crystal, symmetry, system, functional, remark, result, observed
Kr, Fm-3m, at 4.5 GPa, rVV10, -, mean atomic volume 31.3 Å³/atom, -
LiBSe₂, No. 122, -, EV93, -, conduction-band effective mass 0.44 m₀, -
CH₆BF₄N₃, No. 160, at 2 GPa, rVV10, without LO-TO splitting, ω_max(Γ) 3524 cm⁻¹, -
titanium mononitride, No. 187, -, SevenNet-l3i5 (machine-learned potential), -, incompressibility 262 GPa, TiN (Fm-3m): bulk modulus 292 GPa
C₃H₃IO₂, No. 64, -, vdW-DF-cx, -, conduction-band effective mass 2.08 m₀, -
WNi4Al, F-43m, -, PBEsol+DMFT, -, largest local d moment surviving at long times in the paramagnet 0.102 μB; highest instantaneous on-site magnetic moment of the d electrons 1.036 μB; effective mass enhancement 1.362, -
ZrTl6, Fm-3m, -, PBEsol, doubtful, density of states N(E) averaged over approximately EF ± 0.2 eV 0.478 states/eV per atom, -
IrRhSi₂, No. 11, -1% biaxial strain in the (010) plane, OFR2, -, mean atomic volume 13.8 Å³/atom, -
TiSnS₂Se₂, No. 8, -, rVV10, -, incompressibility 33 GPa, -
C6H6N2O2Te, P-1, at 1.5 GPa, rVV10, -, conduction-band effective mass 2.31 m₀, -
MgAlInHfO₆, No. 146, -, MACE-MPA-0 (machine-learned potential), -, E_f -2.83 eV per atom, -
Co2NiAl4, R-3m, -, HSE06, -, elastic stiffness constant C33 279.5 GPa; elastic stiffness constant C44 100.8 GPa; isotropic Poisson ratio (VRH) 0.236; polycrystalline longitudinal elastic wave velocity vl 7.482 km s⁻¹; vt (polycrystal) 4.398 km s⁻¹; ΘD (elastic) 624.4 K, -
NaBiSn₂O₆, No. 12, -, r2SCAN, -, E_f -1.53 eV per atom, -
LaCuAl₄Ge₂, No. 166, -, r2SCAN+SOC, -, mean atomic volume 19.8 Å³/atom, -
C2H7N3O2, P-1, -, r2SCAN+D3(BJ), doubtful, directionally averaged hole effective mass (harmonic mean) 3.456 m₀, -
Nb₂CSe₂, No. 166, started as R-3m, MACE-MPA-0 (machine-learned potential), doubtful: it includes the strain energy of another functional's geometry, E_f -0.77 eV per atom, -